Simulation summary

Calculations on the ligand transfer Cl* + H(Me2amd) → Me2amd* + HCl (Me2amd = N,N'-dimethylacetamidinate), which hands Me2amd to a top Ga atom (originally bonded to 3 N and 2 Cl) on GaN(0001) with 75 % Cl coverage relative to top-layer Ga (simulation cell with a 1.05 nm² cross-section parallel to the surface) with r²SCAN+rVV10 (remark: the polar slab has an unscreened field) yield a zero-point energy correction to the pre-reaction adsorption energy of 0 eV and a change in zero-point energy from the separated reactants to the separated products of -0.13 eV.

With DFT (PBEsol), we obtain for a Zr atom occupying a Mg lattice site (ZrMg) in rock-salt MgO (charge state +1, 1 unpaired electron) (remark: sensitive to a small gap between the defect's levels) a Zr–O stretching force constant for the 2 nearest O neighbors of 6.5 eV/Å² and a k_stretch(Zr–O) for the 3rd–6th nearest O of 6.8 eV/Å².

With PBEsol on HSE06 geometries, we obtain for Mg on In's site next to Si on In's site in bixbyite In2O3 (Ia-3) (charge +1, spin 1/2, on the In site with 6 O at a mean 2.18 Å and the In site with 6 O at a mean 2.19 Å, about C1 symmetry, nucleus: In with 6 O at 2.13 to 2.23 Å, 4.76 Å from the atom with the most spin) (remark: a lower, rearranged state exists) an e²Qq/h of ¹¹⁵In of 108 MHz and a site spin magnetisation (Voronoi-cell integration) of 0.002 electrons.

With r²SCAN ΔSCF on r²SCAN+rVV10 geometries, we obtain for an N atom (in C12H30N4W; bonded to 2 C and W) of reacted W(NtBu)2(NMe2)2 (split into C10H24N3W (on N and Ta) and C2H6N (on Ta)) on uncovered, distorted (100) face of TaN in its cubic phase (surface concentration Γ = 0.65 nm⁻²) (remark: not checked against measurements; the thin slab distorts; the surface is metastable, as it has a lower form; the slab is probably too thin, so it may be 0.4 eV off; other products may be lower) an initial-state part of the N 1s shift (relative to N bonded to 2 C and W in gaseous W(NtBu)2(NMe2)2, after adding the adsorbate-free surface's work function) of 0.56 eV.

With ωB97M-V/SMD//B3LYP-D4, we obtain for the first transition state in the aqueous cleavage of the Si-Si bond of Si(OH)3-Si(SiH3)(GeH3)2 (a cluster model of SiGe) by water (3 further explicit waters, in pure water, associative path; at this point: Si-O forms) a Si-Si Wiberg bond order (bond to the leaving group) of 0.87, an intrinsic atomic orbital partial charge on the central silicon atom of 1.56 e, a leaving-silicon IAO charge of -0.17 e and a Si-O WBO (bond being formed) of 0.21.

With DFT (r2SCAN), we obtain for a Mg–Mg defect pair (MgSi–MgSi) in beta-Si3N4 (ground-state structure at each charge state q) (remark: the pair may not be bound; not checked against measurements) a transition level ε(−2/−3) measured from the VBM of 1.49 eV, a pressure coefficient of the (-2/-3) charge transition level with respect to the valence band edge of 27 meV/GPa and a pressure coefficient of E_C − ε(-2/-3) of -13 meV/GPa.

Calculations on an O atom (bonded to 1 In and 3 Zn; to 2 In and 2 Zn without the defect; 2.72 Å from the defect) at an O vacancy holding two H (charge +2; as one H on metal and a hydroxyl; the missing O was bonded to 1 In and 2 Zn; nearest metals Zn at 1.7 Å, In at 2.1 Å, Zn at 2.5 Å, In at 3.4 Å and In at 3.5 Å) in amorphous In-Zn-O with In:Zn = 2:1 with LAK on r²SCAN geometries (remark: such values missed their lab check; a learned potential made the glass) yield a nuclear quadrupole coupling constant C_Q of ¹⁷O of -2.00 MHz.

Calculations on an interstitial Ti atom (Ti_i) in Al2SbAs (P-4m2) (alloy with an ordered atomic arrangement) with r²SCAN+rVV10 with HSE06 band edges (remark: a lower state may be missing; such peaks were too low in GaN) yield a PL band maximum ħω_max for radiative capture of a CBM electron in charge state +2 of 0.78 eV.

Calculations on an O atom (bonded to 2 Ga and 2 Zn at 1.89 to 2.27 Å) in amorphous Ga-Zn oxide (Ga:Zn = 1:2) (defect-free, quenched sample 3) with r²SCAN with semicore states (remark: such values missed their lab check; a learned potential made the glass) yield a nuclear quadrupole coupling constant C_Q of ¹⁷O of -2.69 MHz.

With r²SCAN+rVV10, we obtain for the band of the symmetric C-H stretch of CH3 bonded to N (6 modes per cell) at the reacting site after the step O-H* + Hf(NMe2)4 → O-Hf(NMe2)3* + HNMe2 on 4H-SiC(0001) slab with one OH adsorbed on every first-layer Si atom (cell covering 1.0 square nanometres) (remark: an idealized termination; the product may have lower forms) an intensity-weighted average harmonic wavenumber of 2933 1/cm, an anharmonicity-corrected wavenumber (Morse model) of 2804 1/cm and a vibrational wavenumber in the harmonic approximation with hydrogen exchanged for deuterium of 2107 1/cm.

Calculations on the gas-phase protolysis Cu(dmap)2 + HN(CH3)2 → Cu(N(CH3)2)(dmap) + Hdmap (Hdmap: 1-dimethylamino-2-propanol, dmap: 1-dimethylamino-2-propoxide) with ωB97X-D3(BJ) yield a ΔS of reaction at 1 bar and 298 K of 52.3 J/(mol K) and a reaction zero-point energy change ΔE_ZPE of -6.1 kJ mol⁻¹.

With r²SCAN+rVV10, we obtain for the band of the bend of OH bonded to two Al (mixed with the bend of OH bonded to two Al and Zn; the 4th highest in wavenumber of 4 such; one mode per cell) at the reacting site after the step O-SiMe3* + ZnEt2 → O-ZnEt* + SiMe3Et (earlier: SiMe3(NMe2) binds at O-H and loses NMe2 as HNMe2) on hydroxylated α-Al2O3(0001), with 15.3 bridging OH per nm² (1.4 nm² cell) (remark: the product may have lower forms; less sure, as it couples to atoms that were held) a proportion of the band due to the named motion of 47 %.

With HSE06 (partly with r²SCAN force constants) + T-matrix and Boltzmann transport, we obtain for an Au atom occupying a Zn lattice site (AuZn) in wurtzite ZnO (P6_3mc) (q = +1, Au relaxed off-site, no electron–phonon scattering, defect density 1e20 cm⁻³) (remark: the same calculation in r2SCAN missed its lab check on dopants that give free carriers; the defect's scattering is probably a little low) an average phonon-defect scattering rate at 1.5 THz due to force-constant changes only of 1.9 ns⁻¹, an average phonon-defect scattering rate at 2 THz due to force-constant changes only of 8.3 ns⁻¹, an average phonon-defect scattering rate at 3 THz due to force-constant changes only of 44 ns⁻¹ and an average phonon-defect scattering rate at 4 THz due to force-constant changes only of 49 ns⁻¹.

With LAK on r²SCAN geometries, we obtain for an O atom (bonded to 3 In and 1 Ga; 3.01 Å from the defect) at an O vacancy (charge 0; the missing O was bonded to 2 In and 2 Ga; nearest metals Ga at 1.7 Å, In at 2.3 Å, Ga at 2.4 Å, In at 2.5 Å and Ga at 3.5 Å) in amorphous In-Ga-O with In:Ga = 3:1 (remark: such values missed their lab check; a learned potential made the glass; the structure isn't a minimum in HSE06; it may ionize in a larger cell) a nuclear quadrupole coupling constant C_Q of ¹⁷O of -3.73 MHz.

Calculations on a shorted capacitor of tetragonal (P42/nmc) HfO2 (100) between O-ended RuO2(100) electrodes (8 cation planes thick, clamped to the polar phase's lattice, pseudocubic indices, fourfold axis in the plane along the polar phase's long axis, rutile RuO2 strained to fit the film, abrupt single-domain model) with PBEsol on r²SCAN+rVV10 geometries (remark: not checked against measurements; the film's middle turned polar; an electrode reconstructed) yield a magnitude of the film's internal electric field along the surface normal of 0.4 MV/cm.

Calculations on a substrate-free layer, 0.62 nm thick, parallel to the (010) plane of TiSi2 (Fddd) (shortest axis: a, longest axis: c, atomic layers: 9, termination: Si on both faces (cut 0.72 Å above the next Ti layer), top-face adsorbate: ordered F, coverage: 4.9 atoms/nm²) with RPBE on rescaled r²SCAN geometries yield a Fermi-level DOS normalized per conductor atom of 0.340 states/(eV atom).

Calculations on interstitial H near the interface of SiO2 on Si(001) (model 3) (1.3 Å into the amorphous SiO2 from interface 1, bonded to 1 Si at charge +1, bonded to 1 Si at charge -1, Fermi level at the VBM of Si, against H2 molecules) with DFT (r2SCAN) (remark: one site in one model; not checked against measurements) yield a defect formation energy E_f for q = +1 of -0.24 eV.

Calculations on an O atom (bonded to 1 In and 3 Zn; to 1 In and 2 Zn without the defect; 2.85 Å from the defect) at an O vacancy (charge +2; the missing O was bonded to 4 Zn; nearest metals Zn at 2.2 Å, Zn at 2.4 Å, Zn at 2.5 Å, Zn at 2.8 Å and Zn at 3.5 Å) in amorphous In-Zn-O with In:Zn = 1:3 with DFT (r2SCAN) (remark: not checked against measurements; a learned potential made the glass; without the cell's charged background, about 0.2 eV higher per unit of positive charge; with the core hole its sign may differ) yield an initial-state O 1s core-level shift (CLS) from the mean O binding energy in the defect-free film of 0.09 eV and an initial-state ΔBE(O 1s) vs. the same atom without the defect of 0.33 eV.

With hybrid DFT (HSE06), we obtain for Cl added to a Ga dangling bond backed by two As and one O, near the interface between Al2O3 and the cation-terminated (001) face of In0.5Ga0.5As (interface 2: In0.5Ga0.5As(001)/Al2O3, lower In0.5Ga0.5As face, cation termination, 0.3 Å into In0.5Ga0.5As) (remark: one site in one model; one charge is only metastable; a lower structure may be missing; the passivant also bonds to other atoms; this method missed its lab check) an ε(0/-2) − E_VBM, In0.5Ga0.5As of 1.27 eV.

Calculations on Sr on Zr's site in monoclinic ZrO2 (P21/c) (net spin 1 μB at charge +1 and 0 μB at charge 0) with DFT (r2SCAN) (remark: the same atoms are lower as another defect; from an extrapolated curve; such barriers missed their lab check, and real ones can be far lower) yield a Marcus barrier for electron capture in charge state +1 of 2.26 eV.

Calculations on the reaction Al(C2H5)(Cp)* → Al(C2H5)* + (Cp)* on Al/Co-terminated CoAl(110) with harmonic transition-state theory on r²SCAN+rVV10//rev-vdW-DF2 (remark: the same calculation in rev-vdW-DF2 missed its lab check on barriers; an adsorbate's ring lies on the surface, and has nearly left its metal; the slab's lower magnetic state isn't used) yield a 200 °C forward rate constant, log10(k/s⁻¹) of 7.0, a 300 °C forward rate constant, log10(k/s⁻¹) of 8.2 and a 400 °C forward rate constant, log10(k/s⁻¹) of 9.0.

With r²SCAN+rVV10//rev-vdW-DF2, we obtain for the reaction Hf(MeCp)(NH2)* → Hf(MeCp)* + NH2* on Hf/N-terminated HfN(100) (remark: the same calculation in rev-vdW-DF2 missed its lab check) a forward activation barrier from the adsorbed reactant of 1.46 eV.

With DD-RSH-CAM, we obtain for an Al atom occupying a Mg lattice site (AlMg) in Mg3CdTe4 (P-43m) (alloy with an ordered atomic arrangement) a nearest-neighbour distance d_NN of Al (neighbour: Te), charge +1 of 2.64 Å, a Δr(Al) from the lattice site, q = +1 of 0.01 Å, a nearest-neighbour distance d_NN of Al (neighbour: Te), charge -1 of 2.79 Å and a Δr(Al) from the lattice site, q = -1 of 1.86 Å.

With r²SCAN+rVV10, we obtain for La- and Nb-codoped o-ZrO2 (Pca2₁), La at 6.25% and Nb at 6.25% of the cation sublattice (Zr28La2Nb2O64 SQS (one configuration), (001) film strained biaxially by -2%, collective polarization reversal, anions crossing the cation planes, Pbcm-mediated) a mean anion travel with respect to the cation sublattice of 0.707 Å and a mean effective charge of an anion over its switching displacement of -1.95 e.